Simulation summary

Compound & Symmetry & Theory & Formation energy [eV atom⁻¹] \\
\hline
Ba$_{3}$Nb$_{2}$TiO$_{9}$ & No. 164 & MACE-MPA-0 (machine-learned potential) & -3.03 \\